First-principles data

When Pb16HfTi7O32 [Cm] is calculated with r²SCANh, the cell volume per atom is 18.0 Å³/atom.
When HfZr₂N₄ (hafnium zirconium nitride) [I4̄2d, tetragonal] is calculated with r2SCAN meta-GGA, the shear elastic modulus is 113 GPa and the E-modulus is 285 GPa.
We ran r²SCAN+rVV10 on Hf₂Sb₃Te [Cm, monoclinic] and found that its cell volume per atom is 24.6 Å³/atom.
When a (112̄0)-oriented surface of MnFeGe (manganese iron germanide) [P3̄m1, trigonal] is calculated with r2SCAN meta-GGA, the surface energy per unit area is 1.39 J m-2.
We ran r²SCAN+rVV10 on AgAl₂CuSe₂Te₂ [C2, monoclinic] and found that its shear elastic modulus is 22 GPa and its E-modulus is 58 GPa.
When AsInSeZn [Pmn2₁, orthorhombic] is calculated with r²SCAN+rVV10, the crystal density is 5.49 g/cm3, the ΔE vs. competing phases is 32 meV atom⁻¹ and the E_coh is 3.09 eV atom⁻¹.
When ZrAl₂ intermetallic [Cmmm, orthorhombic] is calculated with r²SCAN, from the Fermi surface, the average Drude plasma frequency is 3.71 eV.
When C₂GeZr₃ [P6₃/mmc, hexagonal] is calculated with r2SCAN meta-GGA, the crystal density is 6.64 g/cm3, the ΔE vs. competing phases is 0 meV atom⁻¹, the E_coh is 7.00 eV atom⁻¹ and the DOS at EF is 0.26 per eV per atom.
We ran r2SCAN meta-GGA on a (001)-oriented surface of Fe₁₁Rh₅ intermetallic [P4/mmm, tetragonal] and found that its surface energy per unit area is 2.64 J m-2.
We ran r²SCAN+rVV10 on Sc2OsSi [Fm-3m] and found that its cell volume per atom is 16.7 Å³/atom.
When sulvanite-type Cu₃NbS₄ is calculated with B3LYP, the calculated electronic band gap is 3.05 eV.
We ran a search for hops corrected in HSE06 (with a learned potential, which alone relaxed some or all structures) on wolframite-type O₄ScTa [P2/c, monoclinic] and found that its HSE06 migration barrier of interstitial Cu along the lowest-energy path is 0.486 eV.
When a (111)-oriented surface of VRh₃ intermetallic [Pm3̄m, cubic] is calculated with RPA, on RPBE's structures, the ΔE_ads of CO at the RPA level is -1.57 eV.
We ran r2SCAN meta-GGA on a (102)-oriented surface of NiRhAl₂ intermetallic [P4/mmm, tetragonal] (spin-restricted) and found that its surface energy per unit area is 1.83 J m-2.
We ran r2SCAN meta-GGA on Ca2LaHg3 [Cmmm] and found that its calculated electronic band gap is 0.00 eV.
When TaMoN₂ (tantalum molybdenum nitride) [Pmmn, orthorhombic] is calculated with r2SCAN meta-GGA, the crystal density is 12.25 g/cm3, the ΔE vs. competing phases is 211 meV atom⁻¹, the E_coh is 6.53 eV atom⁻¹ and the DOS at EF is 0.60 per eV per atom.